Q: What does N12 give for a Zr atom occupying a Hf lattice site (Zr_{Hf}) (site 2 of 2) in hexagonal SnHf4AsN2 in P-6m2 (1 of 16 replaced) (remark: doubtful)?
A: The density of electronic states g(E) within roughly 0.4 eV on either side of the Fermi level is 0.374 states/eV per atom.

Q: What does DFT-r2SCAN give for tetragonal intermetallic CoNi3Cu2 in P4mm?
A: The total magnetic moment per atom is 0.63 μB/atom.

Task: estimate the DFT-r2SCAN result for B substituting for Si (site 2 of 2) in ZrNb2Si2C5 in P3m1 (1 in 8).
Answer: lattice parameter a 3.280 Å, lattice parameter c 13.84 Å, average nearest-neighbor distance at the 4-coordinate dopant site 1.846 Å and lattice volume change on a per-atom basis -1.248 %

Task: estimate the DFT-r2SCAN result for a (110) slab of half-Heusler PdZrGe (4.3 Å thin film).
Answer: conduction band minimum below the vacuum level 3.68 eV

Task: estimate the HISS result for a (010) slab of monoclinic intermetallic TiCoNi4Al4 in Cm (4.1 Å thin film) (remark: doubtful: it includes the strain energy of another functional's geometry).
Answer: surface energy per unit area 1.99 J/m²

Task: estimate the optB88-vdW result for the (11-20) surface of TaW2MoP4 in P-6m2 (6.5 Å film) (remark: doubtful: it includes the strain energy of another functional's geometry).
Answer: surface energy per unit area 2.55 J/m²

Q: What does DFT-r2SCAN give for a (10-10) slab of hexagonal intermetallic La3Pt2In3 in P-62m (20.2 Å thin film)?
A: The vacuum work function is 2.82 eV.

Q: What does DFT-r2SCAN give for tetragonal intermetallic IrRh8 in I4/mmm?
A: The density of electronic states g(E) within roughly 0.4 eV on either side of the Fermi level is 1.263 states/eV per atom.